First-principles data

We ran r²SCAN+rVV10 on the (11-20) surface of InGaPSb (P3m1) (film 8.4 angstroms in thickness) and found that its electron affinity is 3.9 eV.
We ran DFT (LDA) on the (11-20) surface of Al5P2AsSb2 (R3m) (film 8.2 angstroms in thickness) and found that its electron affinity is 4.4 eV.